| formula | space group | functional | r²SCAN energy gap without spin-orbit interaction [eV] |
|---|---|---|---|
| TiGeSe3 | Pnma, No. 62 | r2SCAN | 0.22 |
| C32H34Cl4O6W2 | P-1, No. 2 | r2SCAN | 2.34 |
| AlInSe3 | C2/m, No. 12 | r2SCAN | 1.24 |
| C14H14N2O3 | P-1, No. 2 | r2SCAN | 2.42 |